When Si2CN4 (space group Aea2) (+2.4% uniaxial strain along [100], other dimensions held) is calculated with HSE06, the lowest zone-centre optic mode frequency (negative when imaginary) is 120.1 cm-1.